First-principles data

Formula, Space group, System, Method, Result
Mg4CaSrO6, "C2, monoclinic", -, DFT-r2SCAN, volume per atom 11.5 A^3/atom
sodium trifluorocuprate, "Pnma, orthorhombic", "(1 0 0) surface plane, t_film = 5.6 Å", r²SCAN+D3(BJ), highest spin magnetic moment among all atomic sites 0.771 Bohr magnetons